Simulation summary

Calculations on an In atom (with a share of the trapped electrons; neighbours O at 2.13, 2.16 and 2.18 Å; nearest metal In at 2.80 Å; 3.43 Å from the defect) at interstitial H (charge -1; as a hydroxyl; nearest metals Zn at 2.2 Å, Ga at 2.4 Å, Ga at 2.6 Å, In at 2.7 Å and Ga at 3.1 Å) in amorphous InGaZnO4 with r2SCAN meta-GGA (remark: a learned potential made the glass; the structure isn't a minimum in HSE06; metals trap two of the electrons, and in HSE06 such forms are almost never as stable as charge +1; includes a lasting rearrangement of the glass) yield an increase in s-electron count within the atomic sphere relative to the same atom without the defect of 0.13.